Simulation summary

* SiI₃OCH(CH₂N(CH₃)₂)(CH₃)* on NiSi(111) (Ni/Si termination): rev-vdW-DF2 largest Si-I bond length inside the adsorbate 2.54 Å
* SiCl₂I₂ adsorbate on a Si/Ti-terminated (131) slab of C54-type TiSi₂ (bulk axes a < b < c): rev-vdW-DF2 (remark: an adsorbate has partly split; some starts fell apart, so it may be short-lived) largest Si-I bond length inside the adsorbate 3.05 Å